Computed values

## Si(111) surface with all other sites capped by H, band of the Si-P stretch of PH2 bonded to Si (mixed with the motion of the slab's own bonds; one mode per cell) at the reacting site after the step PH3(g) → PH2* + H* (at two neighbouring top atoms (bare Si and bare Si)), 1.2 nm² cell
PBEsol results
remark: not checked against measurements; the product may have lower forms; rough, from few k-points
IR intensity per cell summed over both in-plane directions: 0.0 km/mol